First-principles data

N3S4Br (space group P21/m, No. 11)
functional: r2SCAN+rVV10
formation energy: 0.40 eV per atom

CsSmCdTe3 (space group Cmcm, No. 63)
functional: PBE
formation energy: -1.11 eV per atom

Fe12As5 (space group R32, No. 155)
functional: r2SCAN
formation energy: 0.00 eV per atom

LaNiSiN (space group P4/nmm)
functional: r2SCAN
volume: 15.2 Å³ per atom

NaAlO(CO3) (space group P-6)
functional: HSE06
volume: 10.4 Å³ per atom

KNb(CN)4 (space group P4cc)
functional: r2SCAN
states at Fermi level: 0.21 per eV per atom

L21 NdAu2In
functional: r2SCAN+rVV10
remark: 4f levels left out
calculated band gap: 0.00 eV

ThIrGa (space group P-62m, No. 189)
functional: r2SCAN
net magnetic moment: 0.00 μB per atom

Ba3Mn2Fe2O8 (space group P1, No. 1)
functional: r2SCAN
lead of parallel spins over the best other order: -296 meV per magnetic atom

Lu2AlO4Br (space group Cmcm)
functional: PBE
net magnetic moment: 0.00 μB per atom

LiCrSiO4 (space group Imma, No. 74)
functional: r2SCAN+U
density: 4.04 g/cm³
energy above competing phases: 43 meV/atom

LiHS (space group Pnma, No. 62)
functional: r2SCAN
formation energy: -0.87 eV per atom
experiment: LiHS (phase not stated): formation enthalpy = -60.1 kcal/mol, or -0.869 eV/atom (298 K)

ZrNb2B6 (space group P6/mmm, No. 191)
functional: r2SCAN
density: 6.60 g/cm³
energy above competing phases: 0 meV/atom
cohesive energy: 7.05 eV/atom
states at Fermi level: 0.23 per eV per atom

La5S4Cl (space group I4/m, No. 87)
functional: r2SCAN
net magnetic moment: 0.00 μB per atom

KTi2F6 (space group P4/nmm, No. 129)
functional: r2SCAN+U
bulk modulus: 78 GPa
shear modulus: 29 GPa
Young's modulus: 78 GPa

Li7Mg2F11 (space group P1)
functional: r2SCAN
formation energy: -3.33 eV per atom